BaGa2Te4 (space group P4/nbm) | r²SCAN | formation energy: -1.0 eV per atom
MgSiO3 (space group R32) | G0W0+BSE | BSE refractive index at 589 nm: 1.749; vs observed: MgSiO3 (enstatite (orthorhombic)): refractive index 1.65 (at 589 nm, single value)